First-principles data

Q: What does GGA-PBE give for Al<sub>3</sub>Hf<sub>3</sub>C<sub>5</sub> (space group P6<sub>3</sub>/mmc)?
A: The density of states within about 0.4 eV of the Fermi level is 0.080 states/eV per atom.

Q: What does GGA-PBEsol give for HfGeSi<sub>2</sub>O<sub>8</sub> (space group Imm2) (+1% biaxial strain parallel to (001))?
A: The volume is 10 Å³ per atom.

Task: estimate the WC result for a 2D form of S₂Se₂VW (remark: doubtful).
Answer: work function 4.7 eV

Q: What does r2SCAN meta-GGA give for hcp Co (space group P63/mmc)?
A: The density of states within about 0.2 eV of the Fermi level is 0.723 states/eV per atom, the spin polarisation near the Fermi level is -68.59 % and the largest spin moment on one atom is 1.889 μB.
As measured, it has an ordered moment of 1.72 μB (for Co, 0 K, neutron diffraction).